DFT results

hybrid DFT (HSE06) run on IrI2Cl (P-1, #2) finished: calculated E_gap = 2.37 eV